DFT results

## wet-etch step in which water cleaves the Sc-O bond of Sc(OH)2(H2O)-OSi(OH)3 (cluster model of Sc silicate), extra explicit H2O: 3, medium: pure water, reaction: hydrolysis
LC-ωPBE-D3(BJ)/SMD//B3LYP-D4 results
remark: this method missed its lab check; the metal has fewer neighbors than in many solids, so may react far more easily than its film; the metal may hold too few waters; ωB97M-V's barriers on metals are below measured ones; forms with a further bridge, which can be much lower, were left out
ΔG‡ at 25 °C (maximum rise in G from the reactants or any prior minimum): 52.9 kJ/mol
log10 of the pseudo-first-order Eyring rate constant per bond in s⁻¹ at 25 °C in pure water: 3.5

## the aqueous oxidation of the Si-H bond of Si(OSiH3)(SiH3)2-H (a cluster model of silicon's native oxide) by H2O2 with NH3, 3 further explicit waters, etchant at 1 mol/L, its parts already together, multistep oxidation
LC-ωPBE-D3(BJ)/SMD//B3LYP-D4 results
remark: this method missed its lab check
ΔG‡ at 25 °C (maximum rise in G from the reactants or any prior minimum): 102.2 kJ/mol
log10 of the Eyring rate constant per bond (s⁻¹) at 25 °C and 1 M preassociated etchant: -5.1